Relaxed structures from a DFT study of Si on Ga's site near the interface of amorphous Al2O3 on amorphous InGaZnO4

They can include metastable forms and reference structures, such as a clean host or a free molecule. Learned potentials proposed many of the starting structures, and made any amorphous part.

A periodic cell (Al52Ga19In20O158SiZn20, charge +1), relaxed in r2SCAN:
270
Lattice="11 0 0 0 11 0 0 0 25.6374" pbc="T T T"
Si 8.351 3.797 0.157
O 7.573 9.353 0.199
O 0.291 9.861 0.251
In 2.592 3.89 0.516
Zn 3.516 0.48 0.703
O 5.719 7.143 0.704
Zn 6.626 10.798 0.902
O 8.893 5.245 0.964
Ga 5.689 5.254 1.127
In 10.934 6.074 1.098
In 3.579 7.463 1.114
O 1.39 7.644 1.116
In 9.42 9.026 1.058
O 5.748 3.185 1.176
O 3.831 5.341 1.343
O 8.94 2.83 1.407
Zn 10.905 2.846 1.61
O 3.319 9.742 1.609
O 0.21 0.937 1.719
O 3.012 2.134 1.657
Zn 1.449 9.537 1.864
O 0.843 4.424 2.161
O 5.6 0.234 2.417
O 9.632 7.418 2.494
O 8.718 10.476 2.492
Ga 5.763 2.072 2.571
O 6.392 5.502 2.892
Zn 8.417 5.728 2.868
Ga 10.293 0.208 3.122
O 4.293 7.647 3.126
Zn 8.819 2.839 3.413
Ga 2.809 1.97 3.467
O 0.343 9.645 3.475
In 4.201 9.82 3.557
O 7.197 1.949 3.698
O 1.067 6.672 3.688
O 4.575 2.619 3.907
Zn 4.972 4.649 4.005
Ga 1.299 4.828 3.952
Ga 10.701 7.872 3.957
O 2.808 0.299 4.168
O 9.301 4.506 4.187
In 7.368 10.872 4.219
O 1.571 2.966 4.34
Zn 2.878 7.051 4.324
In 6.039 7.29 4.326
O 10.034 1.431 4.465
O 5.999 9.357 4.487
O 3.177 5.117 4.559
O 7.92 6.876 5.052
Zn 1.515 10.096 5.053
O 2.919 8.786 5.151
O 6.174 4.158 5.516
Ga 5.626 2.388 5.56
O 8.767 10.049 5.552
Zn 0.079 2.918 5.651
O 10.642 8.08 5.747
O 0.802 4.885 5.875
O 6.566 0.897 5.958
In 8.283 4.947 5.95
O 5.004 6.778 6.122
In 2.734 4.035 6.399
In 9.749 0.546 6.556
O 4.061 2.297 6.596
In 8.675 8.21 6.647
O 0.804 10.724 6.746
Zn 0.285 6.516 6.753
O 9.656 2.641 7.004
In 3.869 8.274 6.963
Zn 2.673 0.894 7.112
O 1.431 2.514 7.181
O 4.124 10.375 7.324
Zn 5.63 5.378 7.387
O 9.409 6.258 7.392
O 1.724 7.666 7.627
In 6.331 10.812 7.697
O 7.403 4.442 7.788
O 7.003 8.793 7.8
Ga 0.789 9.276 7.932
O 3.968 4.492 8.016
O 8.399 0.414 8.203
In 8.042 2.565 8.526
O 6.029 1.885 8.633
Ga 4.354 2.704 8.563
O 10.082 9.008 8.608
In 0.212 3.066 8.813
Zn 8.511 5.524 9.029
O 3.288 1.157 9.105
O 4.176 8.31 9.069
Ga 3.847 10.204 9.242
O 5.911 6.102 9.27
O 1.925 9.756 9.367
O 10.908 1.104 9.486
Zn 2.236 7.579 9.595
O 9.411 3.818 9.651
In 6.293 8.139 9.668
O 5.669 10.395 9.827
O 1.662 3.924 10.01
Zn 1.608 0.531 10.09
In 9.314 10.982 10.091
O 8.299 7.074 10.234
Ga 9.967 7.915 10.157
O 4.509 3.417 10.383
Ga 4.688 5.281 10.352
O 0.469 6.935 10.4
Zn 6.058 1.293 10.55
O 8.009 1.566 10.604
O 3.194 6.397 10.776
Ga 2.849 3.033 11.195
O 9.741 9.38 11.327
In 1.183 5.343 11.623
O 2.152 1.42 11.664
In 9.17 2.887 11.737
O 3.414 9.356 11.788
O 5.436 5.923 12.021
Zn 7.533 6.309 11.985
Ga 4.237 7.506 11.967
O 5.922 8.473 11.964
O 5.198 1.226 12.241
O 10.962 3.668 12.281
O 8.129 4.572 12.416
Zn 5.029 10.324 12.371
O 2.816 4.241 12.557
O 10.091 1.046 12.703
Ga 0.909 1.289 12.991
Ga 9.815 8.975 13.149
O 8.334 7.765 13.248
Ga 2.306 9.121 13.277
Zn 4.348 4.898 13.434
O 0.563 8.297 13.417
O 3.266 7.369 13.498
Ga 5.936 2.048 13.668
O 7.792 2.199 13.743
O 0.56 5.639 13.659
Ga 6.717 8.453 13.775
O 1.559 10.774 13.826
O 5.877 3.852 14.024
Al 0.073 4.005 14.076
Al 7.755 4.075 14.066
O 6.28 10.208 14.052
O 0.952 2.48 14.346
Al 0.666 7.017 14.663
O 9.529 9.962 14.659
In 9.324 1.089 14.77
O 9.442 3.791 14.853
O 7.494 5.598 15.049
O 3.159 9.275 15.069
O 5.754 7.627 15.221
O 4.143 5.724 15.341
Al 3.669 7.543 15.312
O 5.331 1.466 15.359
Al 1.983 10.496 15.543
O 10.257 7.284 15.672
Al 6.205 10.951 15.652
O 3.093 3.423 15.811
Al 5.845 5.72 15.817
O 2.005 6.805 15.75
Al 8.682 6.53 16.032
Al 1.438 2.533 16.075
O 0.69 4.279 16.057
Al 2.473 5.071 16.079
O 7.835 0.362 16.216
Al 9.877 9.023 16.175
O 2.292 1.012 16.293
O 0.567 9.705 16.317
Al 4.629 2.793 16.381
O 8.2 8.267 16.355
O 10.559 1.884 16.51
Al 9.845 3.593 16.665
O 5.77 4.13 16.763
O 5.574 9.779 16.797
Al 6.534 8.236 16.927
O 8.969 5.183 17.193
O 8.098 2.853 17.268
O 3.995 7.701 17.299
O 6.659 6.409 17.376
Al 7.297 4.376 17.613
Al 7.915 1.189 17.769
O 2.824 10.226 17.758
O 4.346 1.98 17.911
O 2.537 5.222 17.86
Al 4.255 9.337 17.873
Al 1.091 9.639 18.008
Al 2.7 1.091 18.128
O 1.583 2.593 18.052
Al 2.761 6.896 18.316
O 10.177 9.141 18.376
O 10.372 3.553 18.488
O 1.408 7.997 18.504
Al 10.91 1.797 18.592
O 6.512 0.564 18.668
Al 1.185 4.305 18.665
O 6.745 8.525 18.723
O 0.892 0.205 18.816
O 9.334 0.835 18.75
O 0.181 5.793 18.937
Al 7.234 6.817 19.142
Al 9.489 5.094 19.158
Al 10.729 7.508 19.157
O 7.501 4.809 19.326
O 8.986 6.896 19.275
Al 5.161 1.572 19.456
Al 9.514 10.303 19.599
O 4.597 9.394 19.679
Al 6.419 10.008 19.799
O 3.415 0.962 19.894
O 3.487 6.743 19.934
O 0.451 1.901 20.407
O 6.026 2.883 20.43
O 1.864 4.206 20.389
O 6.011 6.443 20.404
O 8.041 10.146 20.501
Al 0.99 0.203 20.695
Al 6.242 4.685 20.813
Al 4.863 7.79 20.757
O 5.658 0.424 20.931
O 9.802 4.777 20.882
O 0.134 7.666 20.887
O 2.148 9.805 20.873
Al 3.809 10.563 20.948
Al 2.948 5.465 21.042
O 10.479 10.343 21.038
Al 1.195 2.982 21.512
O 6.194 8.841 21.521
Al 10.976 6.007 21.59
O 4.392 4.607 21.68
Al 6.622 1.793 21.769
Al 1.709 8.209 21.75
O 3.62 8.14 22.046
O 1.734 6.261 22.06
Al 7.648 9.596 22.128
O 8.315 2.304 22.306
O 7.303 4.79 22.323
Al 9.102 4.123 22.418
O 0.999 0.467 22.524
O 2.621 2.515 22.57
O 0.052 3.629 22.666
Al 10.641 10.214 22.838
O 3.893 10.967 22.772
Al 4.135 3.369 22.928
O 9.894 6.029 22.981
O 9.105 9.055 22.968
O 7.129 0.091 23.136
O 5.593 2.349 23.12
Al 2.455 0.864 23.323
O 0.804 8.842 23.269
Al 6.703 5.679 23.732
O 5.164 6.429 23.717
Al 9.336 7.457 23.748
Al 4.183 7.847 23.664
Al 5.387 10.812 23.737
Al 8.444 1.323 23.809
O 9.951 0.433 24.18
O 7.662 7.109 24.191
O 5.38 9.103 24.256
Al 0.091 3.871 24.372
O 9.292 3.882 24.41
O 4.104 3.457 24.7
O 2.859 7.986 24.779
O 2.13 0.501 24.977
Al 1.077 8.355 25.008
O 7.557 2.205 25.087
Al 5.73 2.588 25.052
O 6.844 4.599 25.212
O 1.066 5.077 25.174
O 10.296 7.623 25.228
Al 6.549 8.092 25.154
O 5.273 0.745 25.271
O 0.54 2.508 25.362
Al 0.393 0.688 25.505

A periodic cell (Al52Ga19In20O158SiZn20, charge +3), relaxed in r2SCAN:
270
Lattice="11 0 0 0 11 0 0 0 25.6374" pbc="T T T"
O 7.561 9.264 0.099
O 0.262 9.848 0.241
In 2.681 4.014 0.518
Zn 3.416 0.622 0.659
O 5.8 7.178 0.697
Zn 6.382 10.529 0.813
Ga 5.782 5.271 1.069
In 3.682 7.54 1.065
O 1.487 7.699 1.121
In 9.368 8.931 1.052
O 5.703 3.127 1.223
O 9.075 5.212 1.344
O 3.911 5.417 1.319
In 0.129 6.099 1.302
O 8.795 3.767 1.358
O 3.353 9.865 1.564
O 2.827 2.196 1.738
O 0.235 0.79 1.823
Zn 1.478 9.635 1.833
Zn 0.709 2.548 2.149
O 1.044 4.4 2.162
O 5.691 0.134 2.451
Ga 6.003 1.966 2.53
O 9.747 7.398 2.531
O 8.841 10.25 2.607
O 6.456 5.517 2.875
O 4.359 7.688 3.084
Zn 8.474 5.826 3.184
Ga 10.331 0.076 3.273
O 7.6 1.702 3.334
O 0.502 9.602 3.538
Ga 3.044 1.968 3.588
O 1.164 6.613 3.624
In 4.277 9.813 3.55
Zn 8.953 2.802 3.815
O 4.81 2.532 3.894
Zn 5.137 4.577 3.987
Ga 1.44 4.792 3.99
Ga 10.84 7.861 3.972
O 1.543 2.863 4.187
In 7.468 10.753 4.239
O 2.965 0.305 4.272
O 9.495 4.476 4.324
Zn 2.987 7.001 4.273
In 6.085 7.26 4.33
O 3.307 5.024 4.549
O 10.177 1.339 4.598
O 6.042 9.309 4.573
O 7.996 6.797 5.019
O 3.007 8.72 5.143
Zn 1.647 10.075 5.091
O 6.409 4.043 5.429
Ga 5.686 2.372 5.662
Zn 0.207 2.86 5.706
O 10.722 8.007 5.749
O 8.862 10.051 5.66
O 6.69 0.902 5.899
O 0.943 4.869 5.874
In 8.386 4.899 6.056
O 5.064 6.7 6.123
In 2.836 4.133 6.511
O 4.093 2.349 6.585
In 8.784 8.188 6.695
In 9.86 0.498 6.768
Zn 0.363 6.48 6.793
O 0.929 10.704 6.766
In 3.98 8.265 6.949
O 9.708 2.66 7.036
Zn 2.747 0.887 7.1
O 1.526 2.547 7.191
O 4.223 10.375 7.304
O 9.485 6.203 7.418
Zn 5.719 5.464 7.502
O 1.834 7.61 7.612
In 6.44 10.79 7.674
O 7.038 8.743 7.771
O 7.412 4.455 7.854
Ga 0.887 9.217 7.909
O 4.08 4.509 8.096
O 8.44 0.407 8.34
O 10.167 8.887 8.48
O 6.051 1.867 8.574
In 8.063 2.566 8.555
Ga 4.397 2.696 8.607
In 0.25 3.073 8.815
O 3.337 1.147 9.084
Zn 8.548 5.538 9.085
O 4.241 8.292 9.054
Ga 3.909 10.186 9.216
O 10.942 1.047 9.304
O 1.994 9.734 9.348
O 5.978 6.118 9.368
Zn 2.293 7.553 9.588
O 9.461 3.84 9.664
In 6.353 8.176 9.69
O 5.719 10.389 9.817
Zn 1.637 0.525 10.013
O 1.687 3.945 10.01
Ga 10.011 7.946 10.105
O 8.341 7.105 10.24
In 9.386 0.199 10.382
O 4.535 3.401 10.429
Ga 4.724 5.273 10.394
O 0.504 6.947 10.391
Zn 6.04 1.282 10.535
O 7.939 1.722 10.619
O 3.218 6.373 10.787
Ga 2.853 3.044 11.209
O 9.738 9.376 11.285
O 2.128 1.426 11.606
In 1.182 5.356 11.631
In 9.139 3.023 11.724
O 3.419 9.347 11.777
Zn 7.516 6.38 11.991
Ga 4.237 7.502 11.981
O 5.925 8.466 11.982
O 5.426 5.919 12.077
O 5.19 1.212 12.236
O 10.992 3.622 12.299
O 10.056 1.008 12.379
Zn 5.008 10.319 12.387
O 8.125 4.658 12.457
O 2.771 4.212 12.605
Ga 0.835 1.295 12.878
Ga 9.789 8.991 13.106
Ga 2.268 9.126 13.234
O 8.316 7.792 13.278
Zn 4.325 4.88 13.444
O 0.523 8.31 13.393
O 3.215 7.371 13.482
O 0.462 5.646 13.628
Ga 5.945 2.026 13.657
O 7.815 2.208 13.718
O 1.495 10.787 13.746
Ga 6.691 8.469 13.799
O 5.861 3.827 14.015
Al 0.011 4.004 14.092
Al 7.706 4.103 14.076
O 6.251 10.221 14.068
O 0.627 2.307 14.381
Al 0.604 7.028 14.627
O 9.493 10.043 14.589
In 9.33 1.156 14.788
O 9.371 3.821 14.876
O 3.07 9.286 15.049
O 7.428 5.611 15.074
O 5.694 7.636 15.228
O 4.076 5.724 15.337
Al 3.591 7.552 15.292
O 5.31 1.481 15.352
Al 1.886 10.515 15.472
O 10.201 7.329 15.64
O 1.935 6.799 15.719
Al 6.178 10.969 15.664
O 3.009 3.407 15.767
Al 5.772 5.749 15.821
O 0.636 4.267 15.955
Al 2.398 5.065 16.045
Al 8.638 6.563 16.004
Al 1.345 2.519 16.069
Al 9.8 9.073 16.104
O 7.811 0.394 16.226
O 2.205 1.005 16.272
O 8.135 8.303 16.317
O 0.475 9.752 16.287
Al 4.564 2.8 16.353
O 10.483 1.928 16.601
Al 9.775 3.64 16.68
O 5.691 4.15 16.763
O 5.519 9.799 16.798
Al 6.476 8.255 16.916
O 8.95 5.246 17.203
O 8.049 2.911 17.27
O 3.916 7.714 17.272
O 6.609 6.418 17.384
Al 7.234 4.435 17.583
Al 7.851 1.241 17.772
O 2.374 5.246 17.836
Al 4.18 9.354 17.846
O 2.741 10.227 17.765
O 4.262 1.98 17.881
O 1.526 2.614 18.04
Al 1.007 9.661 17.976
Al 2.618 1.088 18.109
Al 2.682 6.912 18.282
O 1.291 7.98 18.431
O 10.102 9.192 18.381
O 10.352 3.647 18.506
Al 10.842 1.83 18.572
O 6.447 0.597 18.672
O 6.697 8.536 18.71
O 0.819 0.234 18.791
O 9.252 0.91 18.784
Al 1.156 4.286 18.75
Al 7.182 6.84 19.132
Al 9.397 5.1 19.213
Al 10.65 7.591 19.174
O 7.458 4.809 19.312
O 0.173 5.805 19.335
O 8.944 6.907 19.273
Al 5.065 1.577 19.426
Al 9.44 10.361 19.587
O 4.537 9.408 19.652
Al 6.348 10.02 19.775
O 3.335 0.97 19.884
O 3.464 6.73 19.876
O 0.386 1.938 20.39
O 5.937 2.88 20.42
O 1.914 4.148 20.406
O 5.965 6.436 20.387
O 7.969 10.163 20.484
Al 0.938 0.231 20.662
Al 4.814 7.796 20.704
Al 6.194 4.681 20.782
O 2.082 9.815 20.847
O 5.556 0.415 20.935
O 0.063 7.8 20.892
O 9.628 4.804 20.972
Al 2.961 5.457 21.011
O 10.411 10.399 21.013
Al 3.732 10.572 20.954
Al 10.991 6.041 21.311
Al 1.172 2.959 21.526
O 6.137 8.816 21.481
Al 6.532 1.763 21.724
Al 1.668 8.223 21.73
O 4.391 4.648 21.752
O 1.716 6.282 21.939
O 3.578 8.174 21.996
Al 7.601 9.521 22.079
O 8.264 2.168 22.26
Al 8.959 3.871 22.316
O 7.249 4.699 22.272
O 0.962 0.467 22.491
O 2.606 2.512 22.526
O 0.008 3.582 22.673
Al 10.633 10.156 22.772
O 3.787 10.995 22.831
Al 4.113 3.329 22.919
O 9.073 8.975 22.888
O 10.329 6.162 23.024
O 7.065 0.011 23.093
O 5.589 2.301 23.146
O 0.793 8.836 23.278
Al 2.35 0.933 23.353
Al 4.184 8.028 23.612
Al 8.409 1.058 23.683
Al 6.698 5.626 23.686
O 5.377 6.774 23.709
Al 9.426 7.462 23.749
Al 5.324 10.939 23.744
Al 10.928 4.761 23.94
O 9.901 0.24 24.087
O 7.804 6.952 24.185
O 9.195 4.176 24.265
O 5.351 9.241 24.297
O 3.987 3.367 24.68
O 2.867 8.025 24.742
O 1.888 0.886 25.035
O 6.407 4.529 25.023
Al 6.518 7.975 24.954
Al 1.081 8.364 25.023
O 7.837 2.052 25.074
Al 5.73 2.768 25.086
O 1.034 5.015 25.227
O 5.26 0.836 25.305
O 10.337 7.557 25.279
Al 0.145 0.654 25.531
Si 9.052 3.095 25.492
O 10.462 2.333 25.602

A periodic cell (Al52Ga19In20O158SiZn20, charge +2, net moment 1 μB), relaxed in r2SCAN:
270
Lattice="11 0 0 0 11 0 0 0 25.6374" pbc="T T T"
Si 8.384 4.208 0.182
O 7.577 9.418 0.233
O 0.264 9.822 0.209
In 2.719 4.01 0.457
Zn 6.739 0.067 0.723
Zn 3.5 0.518 0.72
O 5.732 7.152 0.684
O 5.592 3.207 1.114
O 8.994 5.398 1.103
In 3.612 7.569 1.107
O 1.424 7.688 1.127
In 9.415 9.027 1.086
Ga 5.67 5.293 1.18
In 0.058 6.114 1.226
O 8.525 3 1.275
O 3.823 5.441 1.394
O 3.309 9.755 1.591
O 0.231 0.798 1.7
O 2.77 2.224 1.664
Zn 0.582 2.64 1.755
Zn 1.435 9.623 1.831
O 5.471 0.357 2.152
O 0.788 4.423 2.285
Ga 5.867 2.112 2.525
O 9.721 7.476 2.555
O 8.804 10.418 2.616
O 6.419 5.52 2.907
Zn 8.443 5.92 3.062
O 4.381 7.717 3.117
Ga 10.363 0.192 3.192
Zn 8.885 2.865 3.338
Ga 2.945 2.021 3.508
O 0.462 9.674 3.543
In 4.351 9.897 3.464
O 7.286 1.893 3.631
O 1.141 6.682 3.688
O 4.68 2.665 3.877
Ga 1.319 4.833 4.033
Ga 10.818 7.92 3.998
O 2.947 0.325 4.126
Zn 5.017 4.712 4.083
O 9.273 4.516 4.169
O 10.094 1.592 4.3
Zn 2.954 7.092 4.304
In 6.1 7.388 4.333
O 1.685 2.958 4.407
O 6.167 9.463 4.378
In 7.615 10.936 4.412
O 3.205 5.155 4.612
O 7.995 6.902 4.998
Zn 1.691 10.135 5.045
O 3.068 8.805 5.166
O 6.218 4.14 5.537
Ga 5.657 2.377 5.582
Zn 0.081 2.719 5.649
O 10.727 8.049 5.787
O 8.968 10.172 5.81
O 0.758 4.805 5.888
O 6.647 0.937 6.035
In 8.293 4.944 5.951
O 5.129 6.771 6.114
In 2.716 3.98 6.394
O 4.07 2.258 6.567
In 8.763 8.221 6.694
Zn 0.307 6.444 6.764
O 0.999 10.652 6.781
In 3.982 8.244 6.978
Zn 2.74 0.829 7.132
O 9.697 2.485 7.111
In 9.953 0.359 7.214
O 1.444 2.449 7.19
Zn 5.654 5.343 7.402
O 9.415 6.231 7.373
O 4.216 10.338 7.385
O 1.848 7.52 7.597
O 7.437 4.42 7.793
O 7.007 8.767 7.769
In 6.368 10.811 7.777
Ga 0.924 9.118 7.851
O 3.975 4.464 7.99
O 8.331 0.344 8.55
Ga 4.332 2.684 8.549
O 10.184 8.921 8.463
O 6.005 1.883 8.636
In 8.024 2.551 8.56
In 0.214 3.054 8.794
Zn 8.515 5.538 9.028
O 3.29 1.129 9.105
O 4.232 8.252 9.092
O 10.849 0.978 9.301
O 5.947 6.053 9.29
O 1.966 9.674 9.347
Ga 3.873 10.14 9.301
O 9.44 3.847 9.649
Zn 2.27 7.504 9.586
In 6.339 8.115 9.658
O 5.661 10.388 9.924
Zn 1.577 0.474 9.978
O 1.639 3.925 10.001
Ga 9.996 7.972 10.099
O 8.325 7.11 10.208
O 4.49 3.386 10.383
Ga 4.708 5.25 10.369
O 0.471 6.941 10.382
In 9.293 0.227 10.541
Zn 5.965 1.385 10.568
O 7.888 1.795 10.698
O 3.196 6.344 10.792
Ga 2.816 3.014 11.176
O 9.75 9.372 11.324
O 2.057 1.403 11.558
In 1.187 5.354 11.631
In 9.136 3.093 11.719
O 3.442 9.328 11.76
O 5.42 5.887 12.038
Zn 7.503 6.399 11.988
Ga 4.247 7.476 11.973
O 5.953 8.413 11.987
O 5.156 1.214 12.274
O 10.977 3.658 12.302
Zn 5.086 10.296 12.3
O 10.05 1.023 12.462
O 8.114 4.69 12.479
O 2.782 4.181 12.574
Ga 0.857 1.27 12.912
Ga 9.822 8.949 13.149
Ga 2.311 9.114 13.241
O 8.335 7.776 13.282
Zn 4.326 4.849 13.437
O 0.564 8.291 13.411
O 3.245 7.362 13.487
Ga 5.948 2.022 13.677
O 7.814 2.212 13.749
O 0.535 5.64 13.653
Ga 6.715 8.455 13.816
O 1.531 10.77 13.76
O 5.869 3.826 14.021
O 6.289 10.215 14.05
Al 0.05 4.007 14.104
Al 7.721 4.1 14.093
O 0.753 2.36 14.352
O 9.535 10.005 14.626
Al 0.648 7.018 14.661
In 9.316 1.116 14.788
O 9.405 3.822 14.869
O 3.118 9.275 15.048
O 7.449 5.611 15.073
O 5.717 7.627 15.231
O 4.112 5.712 15.326
Al 3.637 7.541 15.301
O 5.332 1.463 15.369
Al 1.936 10.5 15.488
O 1.981 6.793 15.749
O 10.232 7.304 15.66
Al 6.195 10.946 15.658
O 3.055 3.396 15.766
Al 5.803 5.736 15.835
O 0.676 4.258 15.989
Al 8.663 6.54 16.021
Al 1.388 2.509 16.061
Al 2.451 5.052 16.058
O 7.827 0.357 16.222
Al 9.844 9.047 16.166
O 2.253 0.998 16.271
O 8.164 8.28 16.324
O 0.536 9.722 16.293
Al 4.6 2.791 16.367
O 10.506 1.888 16.538
Al 9.788 3.595 16.677
O 5.727 4.14 16.767
O 5.546 9.775 16.792
Al 6.509 8.238 16.931
O 8.945 5.2 17.197
O 8.057 2.868 17.264
O 3.957 7.697 17.281
O 6.628 6.412 17.39
Al 7.259 4.397 17.611
Al 7.882 1.2 17.77
O 2.494 5.203 17.842
O 2.795 10.232 17.762
O 4.309 1.987 17.901
Al 4.218 9.334 17.855
O 1.547 2.589 18.034
Al 1.065 9.648 17.983
Al 2.67 1.091 18.112
Al 2.712 6.887 18.284
O 10.134 9.145 18.342
O 10.345 3.561 18.482
O 1.364 7.997 18.466
Al 10.872 1.797 18.592
O 6.475 0.566 18.655
Al 1.157 4.293 18.679
O 6.726 8.528 18.718
O 0.849 0.206 18.804
O 9.291 0.848 18.762
O 0.159 5.792 18.954
Al 7.21 6.823 19.147
Al 10.701 7.514 19.14
Al 9.463 5.094 19.165
O 7.483 4.809 19.328
O 8.962 6.896 19.291
Al 5.129 1.574 19.446
Al 9.479 10.301 19.579
O 4.567 9.387 19.66
Al 6.384 10.012 19.784
O 3.379 0.965 19.88
O 3.438 6.739 19.907
O 0.413 1.898 20.408
O 6.022 2.872 20.425
O 1.82 4.187 20.399
O 5.976 6.436 20.39
O 8.008 10.131 20.484
Al 0.955 0.197 20.68
Al 4.822 7.779 20.731
Al 6.218 4.679 20.8
O 2.109 9.788 20.841
O 5.625 0.423 20.919
O 9.795 4.747 20.887
O 0.112 7.673 20.87
Al 3.759 10.552 20.909
Al 2.911 5.457 21.016
O 10.445 10.333 21.017
Al 1.14 2.973 21.534
O 6.153 8.819 21.507
O 4.365 4.592 21.62
Al 10.944 6.02 21.566
Al 1.69 8.196 21.73
Al 6.604 1.779 21.766
O 1.7 6.246 22.046
O 3.59 8.116 22.031
Al 7.622 9.543 22.096
O 7.286 4.796 22.318
O 8.274 2.284 22.398
Al 9.084 4.127 22.428
O 0.973 0.443 22.513
O 2.593 2.508 22.573
O 10.99 3.575 22.725
O 3.835 10.933 22.723
Al 10.619 10.172 22.805
Al 4.12 3.369 22.873
O 9.082 9.019 22.941
O 9.864 6.025 22.964
O 7.073 0.024 23.096
O 5.604 2.388 23.114
Al 2.427 0.848 23.317
O 0.78 8.811 23.254
Al 4.162 7.798 23.644
Al 6.671 5.713 23.701
O 5.098 6.355 23.682
Al 5.318 10.739 23.675
Al 8.39 1.182 23.814
Al 9.332 7.448 23.761
O 9.918 0.349 24.148
O 7.639 7.126 24.205
O 5.358 9.055 24.243
Al 0.039 3.819 24.436
O 9.221 3.96 24.449
O 4.105 3.504 24.64
O 2.84 7.955 24.76
O 2.084 0.54 24.982
Al 5.639 2.504 25.028
Al 1.06 8.333 24.995
O 5.078 0.739 25.131
O 7.415 1.722 25.234
O 6.885 4.675 25.24
O 1.048 5.007 25.244
O 10.293 7.575 25.249
Al 6.571 8.155 25.189
O 0.332 2.438 25.419
Al 0.324 0.637 25.453
